Simulation summary

Q: What does HSE12 give for Ag substituting for Pt in Mg4IrPtAl2 [P-6m2] (1 in 4)?
A: The DOS near EF (about ±0.4 eV) is 0.319 states/eV per atom.

Q: What does r²SCAN give for Pt substituting for Ni in Sc2MnNi2 [C2/m] (1 in 12)?
A: The DOS near EF (about ±0.4 eV) is 0.708 states/eV per atom, the net magnetic moment of the simulation cell (spin only) is 0.041 μ_B and the largest local magnetic moment (spin contribution) is 3.844 μ_B.

Q: What does HSE12 give for the (1 1 0) face of ordered AlP0.5Sb0.5 [I-42d, No. 122] (10.3 Å thin film)?
A: The calculated minimum direct energy gap is 1.809 eV.

Q: What does HSE06 give for a neutral Cr vacancy (site 1 of 3) in V4Cr3Ga [P4/mmm] (32-atom cell)?
A: The DOS near EF (about ±0.4 eV) is 0.491 states/eV per atom.

Q: What does vdW-DF-cx give for Ag2B2MnO6 [R-3, No. 148]?
A: The largest local magnetic moment (spin contribution) is 2.637 μ_B.

Task: estimate the HSE06 result for PdPtSn [P-62m] (remark: doubtful).
Answer: DOS near EF (about ±0.4 eV) 0.218 states/eV per atom

Q: What does PBEsol give for the (11-20) face of K6O2Se [P-31m, No. 162] (3.4 Å thin film)?
A: The electron affinity (EA) is 1.48 eV.

Task: estimate the BEEF-vdW result for P_S in Pd3S [Cmcm, No. 63] (1 in every 8 substituted).
Answer: DOS near EF (about ±0.4 eV) 0.565 states/eV per atom

Q: What does PBEsol give for SrAu2In [R-3m]?
A: The DOS near EF (about ±0.4 eV) is 0.454 states/eV per atom.

Q: What does r2SCAN+D3(BJ) give for a 2D slab of ZrVTe4 [P2/m, No. 10] (layer count 2)?
A: The total magnetic moment per atom is 0.25 μB/atom.

Q: What does PBEsol give for Fr3KBr2Cl2 [Cmmm, No. 65]?
A: The formation energy is -1.86 eV per atom.

Task: estimate the SG4 result for Sr2Zn3Al [P-6m2, No. 187].
Answer: volume per atom 24.7 Å³ per atom

Q: What does PET-OMat-S (machine-learned potential) give for a neutral Sn vacancy in Ba4CaSn3O12 [Im-3m] (40-atom cell, from the pure elements) (remark: doubtful)?
A: The defect formation energy is 10.44 eV.

Task: estimate the r²SCAN result for neutral In_Au (next to 6 Au, 1 In, 3 Mg and 4 Sc) in MgSc2Au4In [R-3m, No. 166] (supercell of 32 atoms).
Answer: average outward displacement of the defect's nearest neighbors 0.017 Å and largest host-atom relaxation distance 0.100 Å

Task: estimate the MS0 result for the (11-20) face of KTaO3 [R-3, No. 148] (10.9 Å thin film) (remark: doubtful: it includes the strain energy of another functional's geometry).
Answer: surface energy per unit area 0.51 J/m2

Q: What does HSE06+D3 give for a 2D slab of Mg2SeI2 [R-3m, No. 166] (1-layer-thick film)?
A: The cleavage energy Ecl is 0.16 J/m2.